Calculated properties

According to r2SCAN with HSE06 band edges + a polaron self-interaction correction, F on O's site in ZrO2 in Pca21 (on the 4a site with 3 Zr + 1 O neighbours at a mean 2.23 Å) (remark: such peaks were too low in GaN; this method missed its lab check on levels) has a vertical emission energy for radiative hole capture by the 0 state of 4.13 eV. At the r2SCAN with HSE06 band edges level, the Co interstitial (Co_i) in wurtzite gallium(III) nitride in No. 186 (remark: a lower state may be missing; such peaks were too low in GaN) shows an emission peak energy for radiative electron capture in charge state +2 of 1.61 eV.